Calculated properties

Q: What does r²SCAN give for NaLiSiF6 (P312, no. 149)?
A: The sodium phonon band centre is 187 1/cm, the lithium phonon band centre is 375 1/cm, the silicon phonon band centre is 567 1/cm and the fluorine phonon band centre is 359 1/cm.

Q: What does r²SCAN+rVV10 give for La2Te2S (Cmc21)?
A: The specific heat at constant volume at 298 K is 0.213 J g⁻¹ K⁻¹.

Q: What does r²SCAN give for Ba2Y2O5 (C2/m, no. 12) (at 300 K)?
A: The κ_ph is 4.7 W/m-K, the phonon thermal conductivity of the isotopically pure crystal is 4.7 W/m-K, the κ_ph with boundary scattering for 100 nm grains is 3.1 W/m-K, the phonon thermal diffusivity is 2.3 mm²/s, the constant-volume volumetric heat capacity ρc_v is 2.06 MJ/(m³ K) and the heat-capacity-weighted relative anharmonic linewidth (% of phonon frequency) is 3.0.

Task: estimate the r²SCAN+U result for KFe(HPO3)2 (P63mc, no. 186).
Answer: square root of the per-axis mean-square displacement (MSD) of K at 0 K 0.065 angstrom, square root of the per-axis mean-square displacement (MSD) of Fe at 0 K 0.042 angstrom, square root of the per-axis mean-square displacement (MSD) of H at 0 K 0.128 angstrom, square root of the per-axis mean-square displacement (MSD) of P at 0 K 0.044 angstrom and square root of the per-axis mean-square displacement (MSD) of O at 0 K 0.067 angstrom

Q: What does r²SCAN give for Al3CrS6 (R3, no. 146)?
A: The calculated smallest direct band-gap energy E_g,dir is 2.30 eV.

Q: What does r²SCAN give for CaAl2O4 (P21/m, no. 11) (at 300 K)?
A: The cubic force at classical thermal amplitudes (% of harmonic) is 11, the percentage contribution of four-phonon processes to the scattering of heat-carrying phonons is 4 and the percentage contribution of tunneling to thermal conductivity is 3.

Task: estimate the r²SCAN+U result for ZnIn2VO6 (P1, no. 1).
Answer: square root of the per-axis mean-square displacement (MSD) of Zn at 298 K 0.086 angstrom, square root of the per-axis mean-square displacement (MSD) of In at 298 K 0.069 angstrom, square root of the per-axis mean-square displacement (MSD) of V at 298 K 0.065 angstrom and square root of the per-axis mean-square displacement (MSD) of O at 298 K 0.079 angstrom

Q: What does r²SCAN give for Ti2GeSi3 (C2221)?
A: The square root of the per-axis mean-square displacement (MSD) of Ti at 298 K is 0.057 angstrom, the square root of the per-axis mean-square displacement (MSD) of Ge at 298 K is 0.069 angstrom and the square root of the per-axis mean-square displacement (MSD) of Si at 298 K is 0.073 angstrom.

Q: What does r²SCAN+U give for Mg2VO4 (I41/amd)?
A: The average linear CTE at 1000 K is 9.6 ppm/°C and the average linear CTE at 1300 K is 9.7 ppm/°C.

Task: estimate the r²SCAN result for MgCdS2 (P-4m2).
Answer: highest LO frequency of the IR-active modes 404 1/cm

Task: estimate the r²SCAN result for n = 2 Ruddlesden–Popper Sr3Ti2O7.
Answer: S11 + S12 at 0 K 3.31 1/TPa, 0 K compliance matrix element S13 -1.12 1/TPa and 0 K compliance matrix element S33 4.56 1/TPa

Task: estimate the HSE06 + spin-orbit coupling result for InP.
Answer: 900 K conductivity-to-relaxation-time ratio (undoped) 0.00091 ×10¹⁸ per Ω m s